DFT results

DFT-PBE predicts that Rb2CrMoF6 [Fm-3m] has a largest atomic moment of 3.70 μB, a magnetisation of 0.55 T, a size of the spin polarisation at Fermi level of 100 % and a lead of parallel spins over the best other order of 21 meV per magnetic atom.
DFT-PBE gives monoclinic Na3VF6 a largest atomic moment of 1.51 μB, a magnetisation of 0.18 T and a lead of parallel spins over the best other order of 0.0 meV per magnetic atom.
DFT-PBE gives MnMoO4 [F-43m] a largest atomic moment of 3.75 μB, a magnetisation of 0.00 T and a lead of parallel spins over the best other order of -42 meV per magnetic atom.
r2SCAN+rVV10 predicts that BiCuPdO4 [C2/c] (remark: the magnetic order is undecided) has a largest atomic moment of 0.22 μB, a magnetisation of 0.04 T, a size of the spin polarisation at Fermi level of 51 % and a lead of parallel spins over the best other order of 2 meV per magnetic atom.
DFT-r2SCAN gives LaZr2Zn9 [R-3m] a largest atomic moment of 0.61 μB, a magnetisation of 0.13 T, a size of the spin polarisation at Fermi level of 27 % and a lead of parallel spins over the best other order of 10 meV per magnetic atom.
r2SCAN+U predicts that BaNi2TeO6 [P312] has a largest atomic moment of 1.70 μB, a magnetisation of 0.32 T and a lead of parallel spins over the best other order of 0.0 meV per magnetic atom.
r2SCAN+rVV10 gives NaBiNi2O6 [P312] a largest atomic moment of 1.56 μB, a magnetisation of 0.00 T and a lead of parallel spins over the best other order of -4 meV per magnetic atom.
r2SCAN+U predicts that Mn2VOF5 [P1] has a largest atomic moment of 4.23 μB, a magnetisation of 0.00 T and a lead of parallel spins over the best other order of -6 meV per magnetic atom.